Simulation summary

| formula | symmetry | theory | remark | calculated band-gap energy [eV] |
|---|---|---|---|---|
| BaZnP2O7 | C2 | DD-r2SCANH with spin-orbit coupling | - | 8.58 |
| Cu1 I1 N2 | Pmma | r2SCAN meta-GGA | - | 1.92 |
| P1 S1 Si1 | Cmm2 | HSE06 hybrid DFT | - | 2.05 |
| Au1 Ho1 Sn1 | F-43m | HSE06 hybrid DFT | 4f levels left out | 0.20 |
| Rb2AgP | Cmcm | HSE06 hybrid DFT | - | 1.79 |
| YbCl2 | P63mc | HSE06 hybrid DFT | - | 3.36 |
| Ba2 La1 Nb1 O9 Sc2 | P-3m1 | HSE06 hybrid DFT | - | 4.39 |
| Cs2 Hg3 Sn2 | I2<sub>1</sub>3 | r2SCAN meta-GGA | - | 0.20 |
| H7 La1 Mg2 | P4<sub>1</sub>2<sub>1</sub>2 | HSE06 hybrid DFT | - | 3.73 |
| Br1 C4 Tl1 | Immm | HSE06 hybrid DFT | - | 0.00 |
| Br3 Lu1 | R-3c | HSE06 hybrid DFT | - | 4.92 |
| Mn1 O4 S1 | Cmcm | DFT (PBE) | - | 2.40 |
| S4 Te2 W3 | Cm | HSE06 hybrid DFT | - | 1.18 |
| P2 Ra2 Sr1 | P-3m1 | HSEsol | - | 0.95 |
| Ge8 Si1 Sn1 | I-4 | HSE06 hybrid DFT | - | 0.79 |
| Cs1 Hg1 Li1 Se2 | I-4m2 | G0W0 with spin-orbit coupling | - | 2.08 |